First-principles data

According to r2SCAN, Ta substituting for W in WH (P-3m1) (1 in 18) has a ΔE_sub of -0.36 eV.
According to BEEF-vdW, the Ti2Nb3N5(110) surface (I4/mmm) (t_film = 6.5 Å) (remark: doubtful: it includes the strain energy of another functional's geometry) has a specific surface energy of 1.35 J/m².
According to r2SCAN+SOC, a neutral Si vacancy (5-fold site) in Ba2Al4Si3Ge (P-4m2) (30-atom cell) has a DOS near EF (about ±0.4 eV) of 0.347 states/eV per atom.
According to PBEsol, Mn substituting for Fe in Zr5FeSb3 (P63/mcm) (1 in 4) has a lattice constant a of 8.551 Å, a length of lattice vector c of 5.721 Å, a mean dopant-site bond length (CN = 8) of 2.659 Å and a relative change in volume per atom of 0.118 %.
According to r2SCAN, vanadium replacing Al in AlSb (substituted fraction x = 1/16) has a ΔE_sub of 1.24 eV.
According to r2SCAN+SOC, the Nb4VC5(110) surface (C2/m) (t_film = 11.8 Å) has a DOS near EF (about ±0.2 eV) of 0.335 states/eV per atom.
According to PBEsol+DMFT, the NbRhCoGa(110) surface (F-43m) (t_film = 6.4 Å) has a largest paramagnetic-state d-shell local moment at long times of 0.340 μB, a highest instantaneous on-site magnetic moment of the d electrons of 1.738 μB and a m*/m_band of 1.300.
At the LDA level, a neutral Br vacancy (site 1 of 2) in Na2YTlBr6 (R3) (40-atom cell) shows a total magnetization of the cell of 1 μB and a largest atomic spin magnetic moment of 0.444 μB.